Calculated properties

Li<sub>4</sub>CuCl<sub>5</sub> in P2/c / r2SCAN meta-GGA / density: 2.51 g/cm³ / cohesive energy: 3.42 eV/atom